Task: estimate the MGGAC result for tetragonal TmAgTe2.
Answer: maximum site-projected spin moment 1.823 Bohr magnetons

Task: estimate the DFT (r2SCAN) result for Ce3Tl3Se2STe3 [Cm, monoclinic] (remark: doubtful: the cell isn't fully relaxed).
Answer: maximum site-projected spin moment 1.009 Bohr magnetons

Q: What does AM05+U give for AgCuF6 [P312] (remark: doubtful: the cell isn't fully relaxed)?
A: The maximum site-projected spin moment is 0.914 Bohr magnetons.

Q: What does MGGAC give for CaCoS2O8 [C2/m]?
A: The maximum site-projected spin moment is 2.793 Bohr magnetons.

Q: What does hybrid DFT (HSE06) give for MgFeF6 [R-3, rhombohedral] ((0001)-plane biaxial strain: +0.8%)?
A: The maximum site-projected spin moment is 3.578 Bohr magnetons.

Q: What does vdW-DF-cx give for rhombohedral BiFeO3?
A: The maximum site-projected spin moment is 3.630 Bohr magnetons.
Experiment gives it an ordered moment of 3.8 μB (for Fe, approximate).

Q: What does mBEEF give for CdMn2SnO6 [R3]?
A: The maximum site-projected spin moment is 4.380 Bohr magnetons.

Q: What does hybrid DFT (HSE06) give for Eu3Sn2Se2Te3 [R3m, rhombohedral]?
A: The maximum site-projected spin moment is 6.947 Bohr magnetons.